Computed values

TiSnSe4 (P2/m), 2D form, layer count 1 by r2SCAN+rVV10 → WF 5.80 eV